According to r2SCAN, La3Zr7Ir4 in C2/m has a ratio of absorption cross-section to particle volume for a small sphere suspended in water at wavelengths of 400 to 700 nm of 15 μm²/μm³ and a ratio of absorption cross-section to particle volume for a small sphere suspended in water at wavelengths of 700 to 1350 nm of 4.9 μm²/μm³. According to r2SCAN, B2 ZrRu in Pm-3m (remark: metallic, and in good metals electrons carry most of the heat) has an electronic part of the thermal conductivity at 300 K derived from the electrical resistivity via the W–F law of 120 W/mK, a Pugh's ductility index (B/G) of 2.18, a longitudinal wave velocity of 5.81 km/s, a transverse sound velocity of 3.10 km/s, an average speed of sound of 3.46 km/s, a ΘD of 399 K and a minimum phonon thermal conductivity of 1.0 W/mK. At the r2SCAN+rVV10 level, K2Cu2NpSe4 in C2/m shows a splitting between the top valence band and the next same-spin band of 0.03 eV. According to r2SCAN+rVV10, CsNpSnSe3 in P21/m has a depth of the other spin channel's band edge below the valence band maximum of 0.93 eV and a spin splitting between the conduction band edges of 0.06 eV. At the r2SCAN level, HfNi4Si2 in P42/mnm shows an intensity reflection coefficient at 450 nm of 46 %, an intensity reflection coefficient at 550 nm of 53 %, an intensity reflection coefficient at 633 nm of 60 % and an intensity reflection coefficient at 650 nm of 61 %. According to r2SCAN, Ca2Ni4ZnP3 in P-4m2 has an unscreened plasma energy of the conduction electrons of 4.14 eV, a minimum unscreened plasma energy over polarizations of 3.44 eV, a position of the lowest plasmon resonance of 17.01 eV, a negative of the ratio of the real to the imaginary part of the permittivity at 633 nm of 0.19, a percentage of solar radiation absorbed by an opaque slab of 43 % and a visible light transmittance of a 10 nm film of 36 %. At the r2SCAN shifted to the HSE06 gap level, TaMnRuGe in F-43m shows a direct absorption coefficient at 589 nm of 7.0 per μm and a η_max of an ideal 0.5 μm thick solar cell (direct transitions only) of 6.9 %. At the HSE06 level, AgCoTe4 in C2/m shows a computed energy band gap of 0.00 eV. At the r2SCAN level, MgPtTaO6 in P42nm shows a net magnetization of 0.11 μ_B/atom. At the r2SCAN+rVV10 level, Ba3GeCl2 in Immm shows a percentage of solar radiation absorbed by an opaque slab of 73 %, a visible light transmittance of a 10 nm film of 59 %, a hyperbolic bandwidth of 0.00 eV and an average interband ε₂ between 800 and 2500 nm of 6.5. According to r2SCAN+rVV10, Na2TlBiCl6 in R3 has a formation enthalpy of -1.59 eV/atom. At the r2SCAN+rVV10 level, C20H14Br2O2 in P-1 shows a valence-band separation Ev1 − Ev2 of 0.09 eV. At the r2SCAN level, HfZr2N3 in Immm (remark: metallic, and in good metals electrons carry most of the heat) shows an electronic part of the thermal conductivity at 300 K derived from the electrical resistivity via the W–F law of 44 W/mK, a Pugh's ductility index (B/G) of 1.66, a longitudinal wave velocity of 7.20 km/s, a transverse sound velocity of 4.16 km/s, an average speed of sound of 4.62 km/s, a ΘD of 602 K and a minimum phonon thermal conductivity of 1.7 W/mK. At the r2SCAN level, FeNiRuGe in F-43m shows a number of electrons in occupied 4s states per Ge atom of 1.4, a Ge 4s-band center vs. EF (occupied states) of -10.47 eV, a number of electrons in occupied 4p states per Ge atom of 3.1 and a Ge 4p-band center vs. EF (occupied states) of -5.07 eV. According to r2SCAN, Fr4Mg3H10 in Cmce has a number of electrons in occupied 1s states per H atom of 1.7 and a centroid of the occupied H 1s PDOS (E_VBM = 0) of -1.37 eV. According to r2SCAN+rVV10, Ba3BiN in P63/mmc has an elastic stiffness constant C11 of 61.1 GPa, an elastic stiffness constant C12 of 13.8 GPa, an elastic stiffness constant C13 of 8.1 GPa, an elastic stiffness constant C33 of 81.4 GPa and an elastic stiffness constant C44 of 8.2 GPa. According to r2SCAN+rVV10, AgCu2Se2 in P-3m1 has a number of electrons in occupied 4d states per Ag atom of 9.9, an Ag 4d-band center vs. EF (occupied states) of -4.02 eV, a number of electrons in occupied 3d states per Cu atom of 9.6, a Cu 3d-band center vs. EF (occupied states) of -2.56 eV, a number of electrons in occupied 4p states per Se atom of 4.8 and a Se 4p-band center vs. EF (occupied states) of -3.07 eV. According to r2SCAN, MgCu8 in I4/mmm has a product of resistivity and electron mean free path along the least favourable axis of 8.63 ×10⁻¹⁶ Ω m². According to r2SCAN+rVV10, tin(IV) fluoride in I4/mmm has an elastic stiffness constant C11 of 321 GPa, an elastic stiffness constant C12 of 3.9 GPa, an elastic stiffness constant C13 of 3.1 GPa, an elastic stiffness constant C33 of 60.6 GPa, an elastic stiffness constant C44 of 23.4 GPa and an elastic stiffness constant C66 of 19.7 GPa. According to GW (G₀W₀@r2SCAN), CaMnSi2O6 in C2/c has a computed direct gap Eg^dir of 5.59 eV, a computed fundamental gap including spin–orbit effects of 5.39 eV, a renormalisation factor Z at the valence-band maximum of 0.77 and a Z factor at the conduction band edge of 0.85. At the r2SCAN+rVV10 level, SrCa2GaN in P4/mmm shows a number of electrons in occupied 4s states per Ga atom of 1.7, a Ga 4s-band center vs. EF (occupied states) of -5.60 eV, a number of electrons in occupied 4p states per Ga atom of 3.1, a Ga 4p-band center vs. EF (occupied states) of -0.85 eV, a number of electrons in occupied 2p states per N atom of 4.9 and a N 2p-band center vs. EF (occupied states) of -1.54 eV. At the r2SCAN+rVV10 shifted to the HSE06 gap level, Cs4Pr3DyS8 in R-3m (remark: 4f levels left out) shows a direct-transition absorption onset at α = 1 × 10⁴ cm⁻¹ of 3.33 eV, a computed excess of the optical onset over the energy gap of 0.36 eV, a direct-transition absorption onset at α = 10 × 10⁴ cm⁻¹ of 3.54 eV, a direct absorption coefficient at 589 nm of 0.00 per μm and a η_max of an ideal 0.5 μm thick solar cell (direct transitions only) of 2.0 %. According to r2SCAN+rVV10, MnH2C6O4S in C2/c has a first-neighbor distance r(H–C) of 1.08 Å, a first-neighbor distance r(C–O) of 1.25 Å, a shortest C–C distance of 1.37 Å, a first-neighbor distance r(C–S) of 1.71 Å and a first-neighbor distance r(Mn–O) of 2.09 Å. According to r2SCAN, ScMg8Au6 in R-3 has a first-neighbor distance r(Mg–Au) of 2.74 Å and a first-neighbor distance r(Sc–Au) of 2.80 Å. At the r2SCAN level, Pt7Sn3 in C2/m shows an unscreened plasma energy of the conduction electrons of 2.46 eV, a minimum unscreened plasma energy over polarizations of 2.13 eV, a position of the lowest plasmon resonance of 18.40 eV, a percentage of solar radiation absorbed by an opaque slab of 41 %, a visible light transmittance of a 10 nm film of 15 % and a hyperbolic bandwidth of 0.00 eV. At the r2SCAN shifted to the HSE06 gap + spin-orbit coupling level, RbUTaO6 in Imma shows an index of refraction for a-polarized light (589 nm) of 2.04, a refractive index along the b axis at 589 nm of 2.03 and a refractive index at 589 nm for light polarized along c of 2.02. At the r2SCAN level, LiAg2Bi3S6 in C2/m shows a centroid of the occupied S 3p PDOS (E_VBM = 0) of -2.96 eV. At the r2SCAN+rVV10 level, C14H12O10Pb2S2 in P21/c shows an electron band mass of 6.20 m₀. At the r2SCAN level, CrMnAs2 in P-3m1 shows a ratio of absorption cross-section to particle volume for a small sphere suspended in water at wavelengths of 400 to 700 nm of 17 μm²/μm³ and a ratio of absorption cross-section to particle volume for a small sphere suspended in water at wavelengths of 700 to 1350 nm of 7.9 μm²/μm³. According to r2SCAN+rVV10, hexagonal perovskite cesium copper trichloride in P6122 has a formation enthalpy of -1.48 eV/atom. According to r2SCAN, Nd2Tl in P63/mmc has an elastic stiffness constant C11 of 78.9 GPa, an elastic stiffness constant C12 of 54.2 GPa, an elastic stiffness constant C13 of 24.5 GPa, an elastic stiffness constant C33 of 86.7 GPa and an elastic stiffness constant C44 of 27.8 GPa. According to r2SCAN+rVV10, C5H7N3O2S in P21/c has a valence-band hole effective mass at an angle of 12° to the reciprocal axis c* of 4.8 m₀, a hole eff. mass (b direction) of 7.4 m₀ and a hole eff. mass (12° from a) of 7.5 m₀.